Simulation summary

Rb₂Zn₂AsP (P-6m2, hexagonal), (1+1) SL; PET-MAD-S 1.6+D3(BJ) (machine-learned potential); bulk modulus: 39 GPa
Ti₄Cu₃Ni₃ (Cmme, orthorhombic), (2+2) SL; DFT-PBEsol; formation energy: -0.27 eV/atom
Pd6CuAuIn2 (C2), 1 + 1 superlattice; DFT-HSE06; volume: 15.9 Å³/atom
ordered ZnS₀.₅Se₀.₅ (I-42d, tetragonal); SCAN+rVV10 (remark: doubtful: it includes the strain energy of another functional's geometry); formation energy: -0.86 eV/atom
ZrTaNbMoS₈ (Pm, monoclinic), (2+2) SL; HSE06+D3(BJ); calculated band gap: 0.00 eV
MgCu₂SnSe₂S₂ (P2, monoclinic), (1+1) SL; DFT (LDA); density of states within about 0.4 eV of the Fermi level: 0.179 states/eV per atom
BaSr₃In₄As₄ (I4mm, tetragonal); PET-MAD-S 1.6 (machine-learned potential); volume: 31.9 Å³/atom
Hf₂Zr₃Rh (R-3m, rhombohedral); SevenNet-0 (machine-learned potential); elastic constant C44: 15.78 GPa; highest zone-centre vibration of the computed cell: 210.6 cm⁻¹; Poisson's ratio (Hill average): 0.433; longitudinal speed of sound in a polycrystal: 3.675 km/s; transverse speed of sound in a polycrystal: 1.259 km/s; elastic Debye temperature: 153.3 K